Relaxed structures from a DFT study of Zr substituting for Hf at the (011) twin boundary in monoclinic HfO2

They can include metastable forms and reference structures, such as a clean host or a free molecule. Learned potentials proposed many of the starting structures, and made any amorphous part.

A slab (Hf107O216Zr), relaxed in r2SCAN:
324
Lattice="9.3556 -7.3571 0 5.9847 7.3571 0 0 0 45.45" pbc="T T F"
O 8.649 -2.875 6.501
O 4.407 4.482 6.501
O 9.52 4.482 6.501
O 2.799 0.824 7.244
O 7.913 0.824 7.243
O 13.026 0.824 7.244
Hf 7.841 -4.561 7.368
Hf 3.599 2.796 7.368
Hf 8.713 2.796 7.368
Hf 2.951 -1.287 7.549
Hf 8.064 -1.287 7.549
Hf 13.177 -1.287 7.549
O 9.574 -5.302 7.782
O 6.586 -2.648 7.784
O 11.7 -2.648 7.784
O 5.332 2.055 7.782
O 10.446 2.056 7.782
O 7.458 4.709 7.784
O 4.22 -1.624 9.036
O 9.333 -1.624 9.036
O 5.091 5.733 9.036
O 7.118 -4.604 9.283
Hf 1.25 1.349 9.309
Hf 6.364 1.349 9.309
Hf 11.477 1.349 9.309
O 2.876 2.753 9.283
O 7.99 2.753 9.283
O 1.882 -0.652 9.4
O 6.996 -0.652 9.4
O 12.109 -0.652 9.4
Hf 5.914 -2.65 9.684
Hf 11.027 -2.65 9.684
Hf 6.785 4.707 9.684
O 8.925 -6.566 10.345
O 9.891 -4.213 10.254
O 4.683 0.791 10.345
O 9.796 0.791 10.345
O 5.649 3.145 10.254
O 10.763 3.145 10.254
Hf 3.461 -0.748 10.884
Hf 8.575 -0.748 10.884
Hf 13.688 -0.748 10.884
O 7.505 -2.717 11.126
O 12.618 -2.717 11.126
O 8.376 4.64 11.126
Hf 8.165 -4.762 11.228
Hf 3.922 2.595 11.228
Hf 9.036 2.595 11.228
O 2.362 1.122 11.326
O 7.476 1.122 11.326
O 12.589 1.122 11.326
O 5.157 -1.747 11.475
O 10.27 -1.747 11.476
O 6.028 5.61 11.475
O 9.363 -5.254 12.785
O 5.121 2.103 12.785
O 10.234 2.103 12.785
O 2.831 -0.812 12.926
O 7.944 -0.812 12.926
O 13.057 -0.812 12.926
Hf 6.371 -2.266 13.033
Hf 11.484 -2.266 13.034
Hf 7.242 5.091 13.033
O 7.03 -4.303 13.116
O 2.788 3.054 13.116
O 7.902 3.054 13.116
Hf 1.696 1.085 13.351
Hf 6.81 1.085 13.351
Hf 11.923 1.085 13.351
O 5.606 -0.469 13.851
O 10.72 -0.468 13.851
O 6.478 6.889 13.851
O 4.711 -2.837 14.122
O 9.824 -2.837 14.122
O 5.582 4.52 14.122
Hf 8.606 -4.391 14.588
Hf 4.364 2.966 14.588
Hf 9.477 2.966 14.588
O 3.262 1.011 14.816
O 8.376 1.012 14.816
O 13.489 1.011 14.816
Hf 3.928 -1.007 14.908
Hf 9.041 -1.007 14.908
Hf 14.155 -1.007 14.908
O 7.465 -2.465 14.993
O 12.578 -2.465 14.993
O 8.336 4.892 14.993
O 10.248 -5.485 15.171
O 6.006 1.872 15.171
O 11.12 1.872 15.171
O 5.15 -1.334 16.501
O 10.263 -1.334 16.501
O 6.021 6.023 16.501
O 7.974 -4.425 16.596
O 3.732 2.933 16.596
O 8.846 2.933 16.596
Hf 2.171 1.486 16.702
Hf 7.284 1.486 16.702
Hf 12.398 1.486 16.702
O 2.791 -0.57 16.802
O 7.905 -0.57 16.802
O 13.018 -0.57 16.802
Hf 6.803 -2.465 17.013
Hf 11.917 -2.465 17.013
Hf 7.675 4.892 17.013
O 5.596 -4.033 17.397
O 10.709 -4.033 17.397
O 6.467 3.324 17.397
O 10.058 -6.417 18.119
O 5.816 0.94 18.119
O 10.929 0.94 18.119
Hf 4.321 -0.644 18.362
Hf 9.435 -0.644 18.362
Hf 14.548 -0.644 18.362
O 8.349 -2.62 18.471
O 3.335 1.261 18.524
O 8.449 1.261 18.524
O 13.562 1.261 18.524
O 4.107 4.737 18.471
O 9.22 4.737 18.471
Hf 9.124 -4.588 18.607
Hf 4.881 2.769 18.607
Hf 9.995 2.769 18.607
O 5.957 -1.701 18.882
O 11.071 -1.701 18.882
O 6.828 5.657 18.882
O 5.393 -4.218 20.142
O 10.506 -4.218 20.142
O 6.264 3.139 20.142
O 7.892 -4.438 20.349
O 3.191 -0.723 20.26
O 8.305 -0.723 20.26
O 13.418 -0.723 20.26
Hf 2.187 1.275 20.292
Hf 7.301 1.275 20.292
Hf 12.414 1.275 20.293
O 3.65 2.919 20.349
O 8.763 2.919 20.349
Hf 7.095 -2.516 20.357
Hf 12.209 -2.516 20.357
Hf 7.967 4.841 20.357
O 9.661 -6.519 20.893
O 5.419 0.838 20.893
O 10.533 0.838 20.893
O 5.972 -1.735 21.795
O 11.086 -1.735 21.795
O 6.844 5.622 21.795
Hf 9.046 -4.78 22.145
O 8.35 -2.674 22.132
O 3.055 1.168 22.11
O 8.169 1.168 22.11
O 13.282 1.168 22.11
Hf 4.804 2.577 22.145
Hf 9.918 2.577 22.145
O 4.108 4.683 22.132
O 9.221 4.683 22.132
Hf 4.35 -0.647 22.338
Hf 9.464 -0.647 22.338
Hf 14.577 -0.647 22.338
O 5.659 -4.199 22.999
O 10.773 -4.199 22.999
O 6.53 3.158 22.999
O 9.583 -6.506 23.36
O 5.341 0.851 23.36
O 10.454 0.851 23.36
Hf 6.806 -2.564 23.648
Hf 11.92 -2.564 23.648
Hf 7.678 4.793 23.648
O 2.732 -0.638 23.884
O 7.846 -0.638 23.884
O 12.959 -0.638 23.884
O 7.942 -4.424 24.047
Hf 2.092 1.396 24.033
Hf 7.205 1.396 24.033
Hf 12.319 1.396 24.033
O 3.7 2.934 24.047
O 8.814 2.934 24.047
O 5.032 -1.671 24.155
O 10.146 -1.671 24.155
O 5.904 5.686 24.156
O 10.367 -5.211 25.593
O 6.125 2.146 25.593
O 11.239 2.146 25.593
O 7.438 -2.505 25.679
O 12.551 -2.505 25.679
Hf 3.925 -1.016 25.747
Hf 9.038 -1.016 25.747
Hf 14.152 -1.016 25.747
O 8.309 4.852 25.679
O 3.261 1.022 25.838
O 8.374 1.022 25.838
O 13.488 1.022 25.838
Hf 8.582 -4.371 26.103
Hf 4.34 2.986 26.103
Hf 9.454 2.986 26.103
O 4.619 -2.781 26.704
O 9.733 -2.781 26.704
O 0.547 -0.425 26.67
O 5.661 -0.425 26.67
O 10.774 -0.425 26.67
O 5.49 4.577 26.704
Hf 1.691 1.144 27.341
Hf 6.805 1.144 27.341
Hf 11.918 1.144 27.341
O 7.016 -4.268 27.599
Hf 6.376 -2.225 27.622
Hf 11.489 -2.225 27.622
O 2.774 3.089 27.599
O 7.887 3.089 27.599
Hf 7.247 5.132 27.622
O 2.827 -0.746 27.732
O 7.941 -0.746 27.732
O 13.054 -0.746 27.732
O 9.299 -5.3 27.9
O 5.056 2.057 27.9
O 10.17 2.057 27.899
O 5.214 -1.628 29.195
O 10.328 -1.629 29.195
O 6.086 5.729 29.195
O 2.333 1.181 29.371
O 7.447 1.181 29.37
O 12.56 1.181 29.37
Hf 8.15 -4.687 29.477
O 7.511 -2.646 29.517
O 12.625 -2.646 29.517
Hf 3.907 2.67 29.477
Hf 9.021 2.671 29.477
O 8.383 4.712 29.517
Hf 3.474 -0.708 29.773
Hf 8.588 -0.708 29.773
Hf 13.702 -0.708 29.774
O 8.879 -6.489 30.371
O 9.89 -4.121 30.401
O 4.637 0.868 30.37
O 9.751 0.868 30.37
O 5.648 3.237 30.399
O 10.762 3.237 30.399
Hf 5.937 -2.545 30.995
Hf 11.05 -2.545 30.996
Hf 6.808 4.812 30.995
O 1.897 -0.609 31.261
O 7.011 -0.609 31.261
O 12.124 -0.609 31.261
Hf 1.263 1.433 31.299
Hf 6.377 1.433 31.296
Hf 11.492 1.433 31.296
O 7.076 -4.434 31.416
O 2.833 2.922 31.417
O 7.947 2.923 31.416
O 4.202 -1.613 31.567
O 9.316 -1.613 31.567
O 5.074 5.744 31.567
O 9.441 -5.352 32.876
O 5.197 2.005 32.873
O 10.312 2.007 32.872
O 6.58 -2.517 33.037
O 11.693 -2.517 33.038
O 7.451 4.84 33.037
Hf 3.031 -1.034 33.156
Hf 8.144 -1.033 33.156
Hf 13.259 -1.034 33.157
O 2.396 1.013 33.18
O 7.51 1.013 33.176
O 12.624 1.014 33.177
Hf 7.722 -4.404 33.465
Hf 3.478 2.953 33.465
Hf 8.592 2.954 33.463
O 3.778 -2.835 34.033
O 8.892 -2.835 34.034
O 4.65 4.521 34.033
O 4.77 -0.47 34.071
O 9.885 -0.469 34.07
O 5.643 6.888 34.072
Hf 10.175 -6.265 34.636
Hf 5.931 1.092 34.629
Hf 11.046 1.093 34.629
O 6.136 -4.303 34.935
O 11.246 -4.305 34.936
O 7.006 3.052 34.933
Hf 5.535 -2.251 34.962
Hf 10.649 -2.25 34.962
Hf 6.407 5.105 34.962
O 1.962 -0.764 35.1
O 7.075 -0.762 35.098
O 12.19 -0.762 35.098
O 8.435 -5.329 35.27
O 4.191 2.028 35.269
O 9.306 2.029 35.267
O 4.338 -1.729 36.542
O 9.452 -1.725 36.541
O 5.21 5.626 36.541
O 1.431 1.147 36.687
O 6.537 1.149 36.678
O 11.652 1.151 36.677
Hf 7.245 -4.69 36.84
O 6.666 -2.675 36.846
O 11.78 -2.674 36.842
Hf 2.995 2.664 36.839
Hf 8.113 2.664 36.837
O 7.538 4.678 36.843
Hf 2.639 -0.839 37.328
Hf 7.752 -0.837 37.329
Hf 12.868 -0.841 37.329
O 8.933 -4.155 37.757
O 3.675 0.882 37.846
O 8.793 0.882 37.835
O 13.9 0.885 37.842
O 4.688 3.193 37.755
O 9.803 3.196 37.755
Hf 5.056 -2.555 38.296
Hf 10.17 -2.548 38.294
Hf 5.928 4.796 38.293
Zr 9.811 -5.978 38.398
Hf 5.568 1.379 38.361
Hf 10.683 1.382 38.359
O 0.952 -0.631 38.609
O 6.064 -0.612 38.609
O 11.179 -0.611 38.608
O 6.029 -4.465 38.765
O 11.146 -4.45 38.768
O 6.9 2.888 38.764
O 3.434 -1.714 38.94
O 8.546 -1.711 38.941
O 13.661 -1.716 38.94

A slab (Hf107O216Zr), relaxed in r2SCAN:
324
Lattice="9.3556 -7.3571 0 5.9847 7.3571 0 0 0 45.45" pbc="T T F"
O 8.651 -2.871 6.5
O 4.409 4.486 6.5
O 9.523 4.486 6.5
O 2.802 0.828 7.241
O 7.915 0.828 7.241
O 13.029 0.828 7.241
Hf 7.843 -4.558 7.366
Hf 3.601 2.799 7.366
Hf 8.715 2.799 7.366
Hf 2.953 -1.283 7.547
Hf 8.066 -1.283 7.547
Hf 13.18 -1.283 7.547
O 9.576 -5.299 7.781
O 6.589 -2.644 7.782
O 11.702 -2.644 7.782
O 5.334 2.058 7.78
O 10.448 2.058 7.781
O 7.46 4.713 7.782
O 4.222 -1.621 9.035
O 9.335 -1.621 9.035
O 5.093 5.737 9.035
O 7.12 -4.601 9.281
Hf 1.252 1.353 9.308
Hf 6.366 1.353 9.308
Hf 11.479 1.353 9.308
O 2.878 2.757 9.281
O 7.992 2.757 9.281
O 1.885 -0.648 9.399
O 6.998 -0.648 9.399
O 12.112 -0.648 9.399
Hf 5.916 -2.646 9.682
Hf 11.029 -2.646 9.682
Hf 6.787 4.711 9.682
O 8.927 -6.563 10.344
O 9.894 -4.209 10.252
O 4.685 0.795 10.344
O 9.799 0.795 10.344
O 5.651 3.148 10.252
O 10.765 3.148 10.252
Hf 3.463 -0.745 10.883
Hf 8.577 -0.745 10.883
Hf 13.69 -0.745 10.883
O 7.507 -2.714 11.125
O 12.62 -2.714 11.125
O 8.378 4.643 11.125
Hf 8.167 -4.758 11.227
Hf 3.925 2.599 11.227
Hf 9.038 2.599 11.227
O 2.365 1.126 11.325
O 7.478 1.126 11.325
O 12.591 1.126 11.325
O 5.159 -1.744 11.474
O 10.272 -1.744 11.474
O 6.03 5.613 11.474
O 9.365 -5.251 12.784
O 5.123 2.106 12.784
O 10.236 2.106 12.784
O 2.832 -0.809 12.925
O 7.946 -0.809 12.925
O 13.059 -0.809 12.925
Hf 6.373 -2.263 13.032
Hf 11.486 -2.263 13.032
Hf 7.244 5.094 13.032
O 7.032 -4.3 13.115
O 2.79 3.058 13.115
O 7.904 3.058 13.115
Hf 1.698 1.088 13.35
Hf 6.812 1.088 13.35
Hf 11.925 1.088 13.35
O 10.722 -0.465 13.85
O 6.48 6.892 13.85
O 5.609 -0.465 13.85
O 4.713 -2.834 14.121
O 9.826 -2.834 14.121
O 5.584 4.523 14.121
Hf 8.608 -4.388 14.587
Hf 4.366 2.969 14.587
Hf 9.479 2.969 14.587
O 3.264 1.015 14.815
O 8.377 1.015 14.815
O 13.491 1.015 14.815
Hf 3.93 -1.004 14.907
Hf 9.043 -1.004 14.907
Hf 14.157 -1.004 14.907
O 7.467 -2.462 14.992
O 12.58 -2.462 14.992
O 8.338 4.895 14.992
O 10.25 -5.482 15.17
O 6.008 1.875 15.17
O 11.122 1.875 15.17
O 5.151 -1.331 16.5
O 10.265 -1.331 16.5
O 6.022 6.026 16.5
O 7.976 -4.422 16.595
O 3.734 2.935 16.595
O 8.847 2.935 16.595
Hf 2.173 1.489 16.701
Hf 7.286 1.489 16.701
Hf 12.399 1.489 16.701
O 2.793 -0.567 16.801
O 7.906 -0.567 16.801
O 13.02 -0.567 16.801
Hf 6.805 -2.462 17.012
Hf 11.918 -2.462 17.012
Hf 7.676 4.895 17.012
O 5.597 -4.031 17.395
O 10.711 -4.031 17.395
O 6.469 3.326 17.395
O 10.059 -6.415 18.118
O 5.817 0.942 18.118
O 10.931 0.942 18.118
Hf 4.322 -0.641 18.361
Hf 9.436 -0.641 18.361
Hf 14.549 -0.641 18.361
O 8.35 -2.618 18.471
O 3.336 1.264 18.524
O 8.45 1.264 18.524
O 13.563 1.263 18.524
O 4.108 4.739 18.471
O 9.222 4.739 18.471
Hf 9.125 -4.585 18.605
Hf 4.883 2.772 18.606
Hf 9.997 2.772 18.605
O 5.958 -1.698 18.881
O 11.072 -1.698 18.881
O 6.83 5.659 18.881
O 5.397 -4.215 20.139
O 10.51 -4.215 20.139
O 6.268 3.142 20.14
O 7.895 -4.436 20.349
O 3.193 -0.721 20.26
O 8.307 -0.721 20.26
O 13.42 -0.721 20.26
Hf 2.189 1.277 20.292
Hf 7.302 1.277 20.292
Hf 12.416 1.277 20.292
O 3.653 2.921 20.349
O 8.766 2.921 20.349
Hf 7.096 -2.515 20.356
Hf 12.209 -2.515 20.356
Hf 7.967 4.842 20.356
O 9.664 -6.516 20.893
O 5.421 0.841 20.893
O 10.535 0.841 20.893
O 5.973 -1.735 21.795
O 11.086 -1.735 21.795
O 6.844 5.623 21.795
Hf 9.046 -4.779 22.146
O 8.351 -2.673 22.133
O 3.057 1.17 22.11
O 8.17 1.17 22.11
O 13.283 1.169 22.11
Hf 4.804 2.578 22.146
Hf 9.918 2.578 22.146
O 4.108 4.684 22.133
O 9.222 4.684 22.133
Hf 4.35 -0.646 22.338
Hf 9.464 -0.646 22.338
Hf 14.577 -0.646 22.338
O 5.659 -4.198 22.999
O 10.773 -4.198 22.999
O 6.531 3.159 22.999
O 9.584 -6.505 23.36
O 5.341 0.852 23.36
O 10.455 0.852 23.36
Hf 6.807 -2.563 23.648
Hf 11.92 -2.563 23.648
Hf 7.678 4.794 23.648
O 2.732 -0.638 23.884
O 7.846 -0.638 23.884
O 12.959 -0.638 23.884
O 7.943 -4.423 24.047
Hf 2.092 1.396 24.033
Hf 7.205 1.396 24.034
Hf 12.319 1.396 24.034
O 3.701 2.934 24.047
O 8.814 2.934 24.047
O 5.033 -1.67 24.156
O 10.146 -1.67 24.156
O 5.904 5.687 24.156
O 10.367 -5.211 25.593
O 6.125 2.145 25.594
O 11.238 2.146 25.594
O 7.437 -2.505 25.679
O 12.551 -2.505 25.679
Hf 3.924 -1.017 25.747
Hf 9.038 -1.017 25.747
Hf 14.151 -1.017 25.747
O 8.309 4.852 25.679
O 3.261 1.021 25.839
O 8.374 1.021 25.839
O 13.488 1.021 25.839
Hf 8.582 -4.371 26.104
Hf 4.34 2.986 26.104
Hf 9.453 2.986 26.104
O 4.619 -2.781 26.704
O 9.732 -2.781 26.704
O 0.546 -0.425 26.672
O 5.66 -0.425 26.672
O 10.773 -0.425 26.672
O 5.49 4.576 26.703
Hf 1.691 1.143 27.342
Hf 6.804 1.143 27.342
Hf 11.918 1.143 27.342
O 7.016 -4.269 27.6
Hf 6.375 -2.226 27.623
Hf 11.489 -2.226 27.623
O 2.773 3.088 27.6
O 7.887 3.088 27.6
Hf 7.246 5.131 27.623
O 2.827 -0.748 27.733
O 7.94 -0.747 27.733
O 13.054 -0.747 27.733
O 9.298 -5.3 27.9
O 5.056 2.057 27.9
O 10.17 2.057 27.901
O 5.213 -1.631 29.196
O 10.327 -1.63 29.196
O 6.084 5.726 29.196
O 2.333 1.18 29.371
O 7.446 1.18 29.371
O 12.559 1.18 29.371
Hf 8.149 -4.689 29.477
O 7.511 -2.647 29.518
O 12.624 -2.647 29.517
Hf 3.907 2.669 29.478
Hf 9.02 2.669 29.478
O 8.382 4.709 29.518
Hf 3.474 -0.71 29.775
Hf 8.587 -0.71 29.775
Hf 13.701 -0.71 29.774
O 8.879 -6.491 30.369
O 9.89 -4.122 30.398
O 4.636 0.866 30.371
O 9.75 0.866 30.371
O 5.647 3.234 30.402
O 10.759 3.235 30.402
Hf 5.936 -2.547 30.997
Hf 11.048 -2.547 30.996
Hf 6.807 4.81 30.997
O 1.895 -0.613 31.261
O 7.01 -0.611 31.263
O 12.122 -0.611 31.261
Hf 1.264 1.431 31.296
Hf 6.376 1.43 31.299
Hf 11.49 1.431 31.298
O 7.073 -4.436 31.417
O 2.833 2.922 31.417
O 7.946 2.92 31.418
O 4.202 -1.614 31.569
O 9.315 -1.615 31.569
O 5.072 5.741 31.568
O 9.435 -5.351 32.867
O 5.198 2.002 32.877
O 10.31 2.002 32.876
O 6.579 -2.519 33.041
O 11.69 -2.519 33.038
O 7.45 4.836 33.04
Hf 3.031 -1.039 33.157
Hf 8.145 -1.037 33.159
Hf 13.252 -1.039 33.156
O 2.402 1.01 33.171
O 7.51 1.01 33.181
O 12.623 1.01 33.179
Hf 7.718 -4.404 33.466
Hf 3.478 2.951 33.467
Hf 8.592 2.95 33.467
O 3.779 -2.839 34.033
O 8.892 -2.838 34.037
O 4.648 4.516 34.035
O 4.768 -0.473 34.077
O 9.883 -0.472 34.076
O 5.637 6.875 34.07
Zr 10.17 -6.273 34.635
Hf 5.931 1.088 34.633
Hf 11.046 1.09 34.633
O 6.13 -4.305 34.94
O 11.258 -4.297 34.943
O 7.006 3.05 34.939
Hf 5.533 -2.254 34.967
Hf 10.649 -2.252 34.968
Hf 6.405 5.098 34.966
O 1.965 -0.775 35.103
O 7.074 -0.766 35.103
O 12.189 -0.766 35.102
O 8.425 -5.328 35.27
O 4.192 2.024 35.273
O 9.306 2.028 35.272
O 4.337 -1.737 36.548
O 9.453 -1.734 36.548
O 5.211 5.623 36.547
O 1.434 1.146 36.696
O 6.539 1.147 36.683
O 11.651 1.146 36.683
Hf 7.238 -4.693 36.847
Hf 3.003 2.664 36.845
Hf 8.114 2.662 36.844
O 6.666 -2.679 36.852
O 11.781 -2.678 36.856
O 7.538 4.677 36.852
Hf 2.641 -0.841 37.339
Hf 7.755 -0.844 37.336
Hf 12.869 -0.844 37.338
O 8.934 -4.166 37.758
O 3.683 0.878 37.842
O 8.793 0.877 37.84
O 13.907 0.878 37.84
O 4.692 3.193 37.764
O 9.802 3.192 37.767
Hf 5.056 -2.559 38.301
Hf 10.172 -2.56 38.303
Hf 5.931 4.798 38.302
Hf 9.811 -5.979 38.373
Hf 5.572 1.376 38.368
Hf 10.682 1.375 38.367
O 0.951 -0.616 38.617
O 6.065 -0.617 38.614
O 11.178 -0.616 38.617
O 6.031 -4.471 38.766
O 11.141 -4.467 38.776
O 6.902 2.887 38.77
O 3.435 -1.716 38.948
O 8.547 -1.72 38.946
O 13.663 -1.718 38.947
